According to LAK + Boltzmann transport with a constant mean free path, CaHg2 (P6/mmm) (r2SCAN structure) (remark: the same calculation in r2SCAN missed its lab check) has an apparent carrier conc. n_Hall at 295 K (from magnitude of avg. RH) of 1.80 ×10²² cm⁻³ and a Hall mobility μH at 295 K per nanometer of mean free path of 2.15 cm² V⁻¹ s⁻¹.

At the PBEsol + Boltzmann transport with a constant mean free path level, NiAs-type BiRh (P63/mmc) (r2SCAN structure) (remark: the same calculation in r2SCAN missed its lab check; the lattice has imaginary phonons at 295 K in one or more functionals; the mean Hall coefficient's sign depends on the scattering that is assumed) shows an apparent carrier conc. n_Hall at 295 K (from magnitude of avg. RH) of 121 ×10²² cm⁻³ and a Hall mobility μH at 295 K per nanometer of mean free path of 0.0562 cm² V⁻¹ s⁻¹.

At the HSE06 + Boltzmann transport with a constant mean free path level, ThSi2-type YSi2 (I41/amd) (r2SCAN structure) (remark: the same calculation in r2SCAN missed its lab check) shows an apparent carrier conc. n_Hall at 295 K (from magnitude of avg. RH) of 3.06 ×10²² cm⁻³ and a Hall mobility μH at 295 K per nanometer of mean free path of 1.62 cm² V⁻¹ s⁻¹.

At the PBEsol + Boltzmann transport with a constant mean free path level, Ca3Ga5 (Cmcm) (r2SCAN structure, axes a < b < c) (remark: the same calculation in r2SCAN missed its lab check; so anisotropic that a polycrystal's value can lie far from the mean) shows an apparent carrier conc. n_Hall at 295 K (from magnitude of avg. RH) of 1.10 ×10²² cm⁻³ and a Hall mobility μH at 295 K per nanometer of mean free path of 1.84 cm² V⁻¹ s⁻¹.

According to PBEsol + Boltzmann transport with a constant mean free path, La2Ni5C3 (P4/mbm) (r2SCAN structure) (remark: the same calculation in r2SCAN missed its lab check) has an apparent carrier conc. n_Hall at 295 K (from magnitude of avg. RH) of 0.258 ×10²² cm⁻³ and a Hall mobility μH at 295 K per nanometer of mean free path of 3.45 cm² V⁻¹ s⁻¹.

According to HSE06 + Boltzmann transport with a constant mean free path, Hf6NiSb2 (P-62m) (r2SCAN structure) (remark: the same calculation in r2SCAN missed its lab check; so anisotropic that a polycrystal's value can lie far from the mean) has an apparent carrier conc. n_Hall at 295 K (from magnitude of avg. RH) of 0.238 ×10²² cm⁻³.

According to r²SCAN + Boltzmann transport with a constant mean free path, Bi2S6Ta3 (P63/mcm) (r2SCAN structure) (remark: this method missed its lab check) has an apparent carrier conc. n_Hall at 295 K (from magnitude of avg. RH) of 0.404 ×10²² cm⁻³ and a Hall mobility μH at 295 K per nanometer of mean free path of 4.36 cm² V⁻¹ s⁻¹.

According to LAK + Boltzmann transport with a constant mean free path, Cu4Sc3Si4 (Immm) (r2SCAN structure, axes a < b < c) (remark: the same calculation in r2SCAN missed its lab check; so anisotropic that a polycrystal's value can lie far from the mean) has an apparent carrier conc. n_Hall at 295 K (from magnitude of avg. RH) of 0.827 ×10²² cm⁻³ and a Hall mobility μH at 295 K per nanometer of mean free path of 2.67 cm² V⁻¹ s⁻¹.

According to LAK + Boltzmann transport with a constant mean free path, β1-AlCu3 (r2SCAN structure) (remark: the same calculation in r2SCAN missed its lab check; the lattice has imaginary phonons at 295 K in one or more functionals) has an apparent carrier conc. n_Hall at 295 K (from magnitude of avg. RH) of 12.3 ×10²² cm⁻³ and a Hall mobility μH at 295 K per nanometer of mean free path of 0.707 cm² V⁻¹ s⁻¹.

According to LAK + Boltzmann transport with a constant mean free path, CuSn3Zr5 (P63/mcm) (r2SCAN structure) (remark: the same calculation in r2SCAN missed its lab check; may not be converged; so anisotropic that a polycrystal's value can lie far from the mean) has an apparent carrier conc. n_Hall at 295 K (from magnitude of avg. RH) of 4.01 ×10²² cm⁻³ and a Hall mobility μH at 295 K per nanometer of mean free path of 0.763 cm² V⁻¹ s⁻¹.

At the PBEsol + Boltzmann transport with a constant mean free path level, CaPdIn (Pnma) (r2SCAN structure, axes b < a < c) (remark: the same calculation in r2SCAN missed its lab check; so anisotropic that a polycrystal's value can lie far from the mean) shows an apparent carrier conc. n_Hall at 295 K (from magnitude of avg. RH) of 3.33 ×10²² cm⁻³ and a Hall mobility μH at 295 K per nanometer of mean free path of 1.14 cm² V⁻¹ s⁻¹.

According to HSE06 + Boltzmann transport with a constant mean free path, NbNiTe5 (Cmcm) (r2SCAN structure, axes a < b < c) (remark: the same calculation in r2SCAN missed its lab check; without dispersion, so weakly bound layers or chains may lie too far apart; so anisotropic that a polycrystal's value can lie far from the mean) has an apparent carrier conc. n_Hall at 295 K (from magnitude of avg. RH) of 0.649 ×10²² cm⁻³ and a Hall mobility μH at 295 K per nanometer of mean free path of 2.50 cm² V⁻¹ s⁻¹.

At the r²SCAN + Boltzmann transport with a constant mean free path level, Pt2Ta (Cmcm) (r2SCAN structure, axes c < b < a) (remark: this method missed its lab check) shows an apparent carrier conc. n_Hall at 295 K (from magnitude of avg. RH) of 4.95 ×10²² cm⁻³ and a Hall mobility μH at 295 K per nanometer of mean free path of 0.798 cm² V⁻¹ s⁻¹.

At the r²SCAN with spin–orbit coupling + Boltzmann transport with a constant mean free path level, AsNiRh (P4/nmm) (r2SCAN structure) (remark: the same calculation in r2SCAN missed its lab check) shows an apparent carrier conc. n_Hall at 295 K (from magnitude of avg. RH) of 2.41 ×10²² cm⁻³ and a Hall mobility μH at 295 K per nanometer of mean free path of 0.878 cm² V⁻¹ s⁻¹.

At the PBEsol + Boltzmann transport with a constant mean free path level, Ir3La (R-3m) (r2SCAN structure) (remark: the same calculation in r2SCAN missed its lab check) shows an apparent carrier conc. n_Hall at 295 K (from magnitude of avg. RH) of 3.96 ×10²² cm⁻³ and a Hall mobility μH at 295 K per nanometer of mean free path of 0.965 cm² V⁻¹ s⁻¹.

At the HSE06 + Boltzmann transport with a constant mean free path level, IrSn4 (Ccce) (r2SCAN structure, axes c < a < b) (remark: the same calculation in r2SCAN missed its lab check) shows an apparent carrier conc. n_Hall at 295 K (from magnitude of avg. RH) of 1.21 ×10²² cm⁻³ and a Hall mobility μH at 295 K per nanometer of mean free path of 2.58 cm² V⁻¹ s⁻¹.

At the PBEsol + Boltzmann transport with a constant mean free path level, Laves phase Bi2Rb (r2SCAN structure) (remark: the same calculation in r2SCAN missed its lab check; without dispersion, so weakly bound layers or chains may lie too far apart) shows an apparent carrier conc. n_Hall at 295 K (from magnitude of avg. RH) of 10.2 ×10²² cm⁻³ and a Hall mobility μH at 295 K per nanometer of mean free path of 0.408 cm² V⁻¹ s⁻¹.

At the LAK + Boltzmann transport with a constant mean free path level, PtScZn (Cmcm) (r2SCAN structure, axes a < c < b) (remark: the same calculation in r2SCAN missed its lab check) shows an apparent carrier conc. n_Hall at 295 K (from magnitude of avg. RH) of 15.8 ×10²² cm⁻³ and a Hall mobility μH at 295 K per nanometer of mean free path of 0.298 cm² V⁻¹ s⁻¹.

At the PBEsol + Boltzmann transport with a constant mean free path level, SrCu2Si2 (I4/mmm) (r2SCAN structure) (remark: the same calculation in r2SCAN missed its lab check) shows an apparent carrier conc. n_Hall at 295 K (from magnitude of avg. RH) of 17.6 ×10²² cm⁻³ and a Hall mobility μH at 295 K per nanometer of mean free path of 0.285 cm² V⁻¹ s⁻¹.

According to LAK + Boltzmann transport with a constant mean free path, Ca2In (Pnma) (r2SCAN structure, axes b < a < c) (remark: the same calculation in r2SCAN missed its lab check) has an apparent carrier conc. n_Hall at 295 K (from magnitude of avg. RH) of 1.94 ×10²² cm⁻³ and a Hall mobility μH at 295 K per nanometer of mean free path of 0.862 cm² V⁻¹ s⁻¹.

At the r²SCAN with spin–orbit coupling + Boltzmann transport with a constant mean free path level, Cu4RbSe3 (P4/mmm) (r2SCAN structure) (remark: the same calculation in r2SCAN missed its lab check; so anisotropic that a polycrystal's value can lie far from the mean) shows an apparent carrier conc. n_Hall at 295 K (from magnitude of avg. RH) of 0.514 ×10²² cm⁻³ and a Hall mobility μH at 295 K per nanometer of mean free path of 3.61 cm² V⁻¹ s⁻¹.

At the HSE06 + Boltzmann transport with a constant mean free path level, ZrRhGa (P-62m) (r2SCAN structure) (remark: the same calculation in r2SCAN missed its lab check; so anisotropic that a polycrystal's value can lie far from the mean) shows an apparent carrier conc. n_Hall at 295 K (from magnitude of avg. RH) of 4.09 ×10²² cm⁻³ and a Hall mobility μH at 295 K per nanometer of mean free path of 0.844 cm² V⁻¹ s⁻¹.

At the r²SCAN + Boltzmann transport with a constant mean free path level, B4OsY (Pbam) (r2SCAN structure, axes c < a < b) (remark: this method missed its lab check) shows an apparent carrier conc. n_Hall at 295 K (from magnitude of avg. RH) of 0.723 ×10²² cm⁻³ and a Hall mobility μH at 295 K per nanometer of mean free path of 2.90 cm² V⁻¹ s⁻¹.

At the LAK + Boltzmann transport with a constant mean free path level, PdH (Fm-3m) (r2SCAN structure) (remark: the same calculation in r2SCAN missed its lab check; the lattice has imaginary phonons at 295 K in one or more functionals) shows an apparent carrier conc. n_Hall at 295 K (from magnitude of avg. RH) of 26.2 ×10²² cm⁻³ and a Hall mobility μH at 295 K per nanometer of mean free path of 0.264 cm² V⁻¹ s⁻¹.

At the r²SCAN + Boltzmann transport with a constant mean free path level, NbPS (Immm) (r2SCAN structure, axes a < b < c) (remark: this method missed its lab check; so anisotropic that a polycrystal's value can lie far from the mean) shows an apparent carrier conc. n_Hall at 295 K (from magnitude of avg. RH) of 1.31 ×10²² cm⁻³ and a Hall mobility μH at 295 K per nanometer of mean free path of 2.09 cm² V⁻¹ s⁻¹.

At the r²SCAN + Boltzmann transport with a constant mean free path level, Cu5S7Sn2 (C2) (r2SCAN structure, axes b < c < a) (remark: this method missed its lab check) shows an apparent carrier conc. n_Hall at 295 K (from magnitude of avg. RH) of 0.533 ×10²² cm⁻³ and a Hall mobility μH at 295 K per nanometer of mean free path of 3.24 cm² V⁻¹ s⁻¹.

At the LAK + Boltzmann transport with a constant mean free path level, ZrAl3-type InPd3 (I4/mmm) (r2SCAN structure) (remark: the same calculation in r2SCAN missed its lab check) shows an apparent carrier conc. n_Hall at 295 K (from magnitude of avg. RH) of 0.746 ×10²² cm⁻³ and a Hall mobility μH at 295 K per nanometer of mean free path of 3.02 cm² V⁻¹ s⁻¹.

At the PBEsol + Boltzmann transport with a constant mean free path level, AuGeNa (Imm2) (r2SCAN structure, axes a < b < c) (remark: the same calculation in r2SCAN missed its lab check; so anisotropic that a polycrystal's value can lie far from the mean) shows an apparent carrier conc. n_Hall at 295 K (from magnitude of avg. RH) of 2.32 ×10²² cm⁻³ and a Hall mobility μH at 295 K per nanometer of mean free path of 1.41 cm² V⁻¹ s⁻¹.

At the LAK + Boltzmann transport with a constant mean free path level, La10O3Si8 (P6/mmm) (r2SCAN structure) (remark: the same calculation in r2SCAN missed its lab check) shows an apparent carrier conc. n_Hall at 295 K (from magnitude of avg. RH) of 1.89 ×10²² cm⁻³ and a Hall mobility μH at 295 K per nanometer of mean free path of 0.881 cm² V⁻¹ s⁻¹.

According to PBEsol + Boltzmann transport with a constant mean free path, beta-AgLi (Pm-3m) (r2SCAN structure) (remark: the same calculation in r2SCAN missed its lab check) has an apparent carrier conc. n_Hall at 295 K (from magnitude of avg. RH) of 5.03 ×10²² cm⁻³ and a Hall mobility μH at 295 K per nanometer of mean free path of 1.28 cm² V⁻¹ s⁻¹.

At the HSE06 + Boltzmann transport with a constant mean free path level, Ir3Li (Imm2) (r2SCAN structure, axes a < c < b) (remark: the same calculation in r2SCAN missed its lab check) shows an apparent carrier conc. n_Hall at 295 K (from magnitude of avg. RH) of 4.12 ×10²² cm⁻³ and a Hall mobility μH at 295 K per nanometer of mean free path of 1.91 cm² V⁻¹ s⁻¹.

According to HSE06 + Boltzmann transport with a constant mean free path, AlB2-type hafnium diboride (r2SCAN structure) (remark: the same calculation in r2SCAN missed its lab check) has an apparent carrier conc. n_Hall at 295 K (from magnitude of avg. RH) of 0.449 ×10²² cm⁻³ and a Hall mobility μH at 295 K per nanometer of mean free path of 6.50 cm² V⁻¹ s⁻¹.